At the r2SCAN+rVV10 with HSE06 band edges level, P4/nmm BaZrN2(001) on P63/mmc BN(0001) shows a valence band offset of BaZrN$_2$ with respect to BN of 3.73 eV and a conduction band offset of BaZrN$_2$ with respect to BN of 0.19 eV. According to r2SCAN+rVV10 with HSE06 band edges, a SnSe (100) [Pnma]/Sc$_2$O$_2$S (0001) [P6$_3$/mmc] heterostructure has a valence band offset of SnSe with respect to Sc$_2$O$_2$S of 1.15 eV and a conduction band offset of SnSe with respect to Sc$_2$O$_2$S of -1.11 eV. At the r2SCAN+rVV10 with dielectric-dependent hybrid r2SCAN band edges level, an AgInSe$_2$ (103) [I-42d]/AgGaSe$_2$ (103) [I-42d] heterostructure (remark: not checked against measurements) shows a valence band offset of AgInSe$_2$ with respect to AgGaSe$_2$ of 0.03 eV and a conduction band offset of AgInSe$_2$ with respect to AgGaSe$_2$ of -0.53 eV. According to r2SCAN+rVV10 with HSE06 band edges, an AlP (110) [F-43m]/HfO$_2$ (010) [Pbca] heterostructure has a valence band offset of AlP with respect to HfO$_2$ of 3.33 eV and a conduction band offset of AlP with respect to HfO$_2$ of -0.41 eV. At the r2SCAN+rVV10 with HSE06 band edges level, a GaP (111)B [F-43m]/GaAs (111)A [F-43m] heterostructure, lattice match 3 (remark: not checked against measurements) shows a valence band offset of GaP with respect to GaAs of -0.53 eV and a conduction band offset of GaP with respect to GaAs of 0.37 eV. At the r2SCAN+rVV10 with HSE06 band edges level, a ZrO$_2$ (100) [Pca2$_1$]/MgSiN$_2$ (010) [Pna2$_1$] heterostructure shows a valence band offset of ZrO$_2$ with respect to MgSiN$_2$ of -0.96 eV and a conduction band offset of ZrO$_2$ with respect to MgSiN$_2$ of -1.05 eV. At the r2SCAN+rVV10 with HSE06 band edges level, an AlAs (110) [F-43m]/CdSiAs$_2$ (110) [I-42d] heterostructure (remark: not checked against measurements) shows a valence band offset of AlAs with respect to CdSiAs$_2$ of -0.40 eV and a conduction band offset of AlAs with respect to CdSiAs$_2$ of 0.13 eV. At the r2SCAN+rVV10 with HSE06 band edges level, a CaZn$_2$As$_2$ (0001) [P-3m1]/HfZrO$_4$ (001) [P2$_1$] [ferroelectric hafnia (100)] heterostructure shows a valence band offset of CaZn$_2$As$_2$ with respect to HfZrO$_4$ of 4.40 eV and a conduction band offset of CaZn$_2$As$_2$ with respect to HfZrO$_4$ of -0.10 eV. According to r2SCAN+rVV10 with HSE06 band edges, a SrZn$_2$P$_2$ (10-11) [P-3m1]/Ba$_2$SnO$_4$ (001) [I4/mmm] heterostructure has a valence band offset of SrZn$_2$P$_2$ with respect to Ba$_2$SnO$_4$ of 3.21 eV and a conduction band offset of SrZn$_2$P$_2$ with respect to Ba$_2$SnO$_4$ of 0.23 eV. According to r2SCAN+rVV10 with HSE06 band edges, a CdCN$_2$ (11-20) [R-3m]/AlInN$_2$ (100) [Pmc2$_1$] [wurtzite (11-20)] heterostructure has a valence band offset of CdCN$_2$ with respect to AlInN$_2$ of -0.79 eV and a conduction band offset of CdCN$_2$ with respect to AlInN$_2$ of 0.29 eV. According to r2SCAN+rVV10 with HSE06 band edges, a Zn$_2$SnO$_4$ (011) [Imma] [spinel (111)]/MgGeP$_2$ (100) [I-42d] heterostructure has a valence band offset of Zn$_2$SnO$_4$ with respect to MgGeP$_2$ of -1.04 eV and a conduction band offset of Zn$_2$SnO$_4$ with respect to MgGeP$_2$ of -0.31 eV. According to HSE, a ZnGeP$_2$ (100) [I-42d]/Ga$_2$AsP (001) [P-4m2] [zincblende (100)] heterostructure, lattice match 4 (remark: not checked against measurements) has a valence band offset of ZnGeP$_2$ with respect to Ga$_2$AsP of -0.19 eV and a conduction band offset of ZnGeP$_2$ with respect to Ga$_2$AsP of -0.09 eV. At the r2SCAN+rVV10 with HSE06 band edges level, Pnma Sr2Si(001) on R-3m RbLuO2(10-11) shows a valence band offset of Sr$_2$Si with respect to RbLuO$_2$ of 3.89 eV and a conduction band offset of Sr$_2$Si with respect to RbLuO$_2$ of -0.48 eV. According to r2SCAN+rVV10 with HSE06 band edges, C2/m As2Te3(001) on P-1 In4Sn3O12(001) has a valence band offset of As$_2$Te$_3$ with respect to In$_4$Sn$_3$O$_{12}$ of 2.97 eV and a conduction band offset of As$_2$Te$_3$ with respect to In$_4$Sn$_3$O$_{12}$ of 0.85 eV. At the r2SCAN+rVV10 with HSE06 band edges level, P213 OsSi(110) on Fm-3m Na2Se(110) shows a valence band offset of OsSi with respect to Na$_2$Se of 3.04 eV and a conduction band offset of OsSi with respect to Na$_2$Se of 0.89 eV. According to r2SCAN+rVV10 with HSE06 band edges, a Ho$_2$O$_3$ (110) [Ia-3]/GeTe (110) [Fm-3m] heterostructure (remark: 4f levels left out) has a valence band offset of Ho$_2$O$_3$ with respect to GeTe of -2.89 eV and a conduction band offset of Ho$_2$O$_3$ with respect to GeTe of 2.36 eV. According to r2SCAN+rVV10 with HSE06 band edges, a GaP (110) [F-43m]/Ca$_3$BiN (110) [Pm-3m] heterostructure has a valence band offset of GaP with respect to Ca$_3$BiN of -1.94 eV and a conduction band offset of GaP with respect to Ca$_3$BiN of -0.44 eV. At the r2SCAN+rVV10 with HSE06 band edges level, F-43m InSb(110) on Pm-3m PbTiO3(110) shows a valence band offset of InSb with respect to PbTiO$_3$ of 2.29 eV and a conduction band offset of InSb with respect to PbTiO$_3$ of -0.33 eV. According to r2SCAN+rVV10 with dielectric-dependent hybrid r2SCAN band edges, an AlInAs$_2$ (001) [P-4m2] [zincblende (100)]/CdSnAs$_2$ (100) [I-42d] heterostructure, lattice match 4 (remark: not checked against measurements) has a valence band offset of AlInAs$_2$ with respect to CdSnAs$_2$ of -0.37 eV and a conduction band offset of AlInAs$_2$ with respect to CdSnAs$_2$ of 1.03 eV. According to r2SCAN+rVV10 with HSE06 band edges, a HfSiO$_4$ (100) [I4$_1$/amd]/TiO$_2$ (110) [P4$_2$/mnm] heterostructure has a valence band offset of HfSiO$_4$ with respect to TiO$_2$ of -1.63 eV and a conduction band offset of HfSiO$_4$ with respect to TiO$_2$ of 2.29 eV. At the r2SCAN+rVV10 with HSE06 band edges level, a GeTe (100) [Fm-3m]/TiO$_2$ (100) [P4$_2$/mnm] heterostructure shows a valence band offset of GeTe with respect to TiO$_2$ of 3.14 eV and a conduction band offset of GeTe with respect to TiO$_2$ of 0.05 eV. At the r2SCAN+rVV10 with HSE06 band edges level, a MgPdF$_6$ (01-12) [R-3]/RuAl$_2$ (001) [Fddd] heterostructure shows a valence band offset of MgPdF$_6$ with respect to RuAl$_2$ of -3.23 eV and a conduction band offset of MgPdF$_6$ with respect to RuAl$_2$ of 0.42 eV. According to r2SCAN+rVV10, a CuBr (110) [F-43m]/InP (110) [F-43m] heterostructure (remark: not checked against measurements) has a valence band offset of CuBr with respect to InP of 0.67 eV and a conduction band offset of CuBr with respect to InP of 0.49 eV. At the r2SCAN+rVV10 with HSE06 band edges level, Fm-3m GeTe(110) on Cmc21 BaZnF4(010) shows a valence band offset of GeTe with respect to BaZnF$_4$ of 4.70 eV and a conduction band offset of GeTe with respect to BaZnF$_4$ of -2.18 eV. At the r2SCAN+rVV10 with HSE06 band edges level, P21/c SrNb2O6(010) on R-3c PrAlO3(10-14) (remark: 4f levels left out) shows a valence band offset of SrNb$_2$O$_6$ with respect to PrAlO$_3$ of -0.69 eV and a conduction band offset of SrNb$_2$O$_6$ with respect to PrAlO$_3$ of -1.63 eV. At the HSE level, a MgGeP$_2$ (110) [I-42d]/CuAlSe$_2$ (110) [I-42d] heterostructure (remark: not checked against measurements) shows a valence band offset of MgGeP$_2$ with respect to CuAlSe$_2$ of -0.09 eV and a conduction band offset of MgGeP$_2$ with respect to CuAlSe$_2$ of -0.32 eV. According to r2SCAN+rVV10 with HSE06 band edges, a CdS (110) [F-43m]/GaSb (110) [F-43m] heterostructure has a valence band offset of CdS with respect to GaSb of -1.93 eV and a conduction band offset of CdS with respect to GaSb of -0.43 eV. At the r2SCAN+rVV10 with HSE06 band edges level, a SrGd$_2$O$_4$ (001) [Pnma]/SrTe (100) [Fm-3m] heterostructure (remark: 4f levels left out) shows a valence band offset of SrGd$_2$O$_4$ with respect to SrTe of -2.06 eV and a conduction band offset of SrGd$_2$O$_4$ with respect to SrTe of 0.83 eV. According to r2SCAN+rVV10, F-43m AlP(110) on F-43m SiGe(110), fit 2 (remark: this method missed its lab check) has a valence band offset of AlP with respect to SiGe of -1.40 eV and a conduction band offset of AlP with respect to SiGe of -0.21 eV. At the HSE level, an InAs (110) [F-43m]/CdSe (110) [F-43m] heterostructure shows a valence band offset of InAs with respect to CdSe of 0.85 eV. According to r2SCAN+rVV10 with HSE06 band edges, P42/mnm TiO2(110) on F-43m ScPtSb(110) has a valence band offset of TiO$_2$ with respect to ScPtSb of -3.35 eV and a conduction band offset of TiO$_2$ with respect to ScPtSb of -0.75 eV. According to r2SCAN+rVV10 with dielectric-dependent hybrid r2SCAN band edges, a HgCdTe$_2$ (112) [P-4m2] [zincblende (110)]/InGaSb$_2$ (112) [P-4m2] [zincblende (110)] heterostructure, lattice match 4 (remark: not checked against measurements) has a valence band offset of HgCdTe$_2$ with respect to InGaSb$_2$ of -0.54 eV and a conduction band offset of HgCdTe$_2$ with respect to InGaSb$_2$ of -0.10 eV.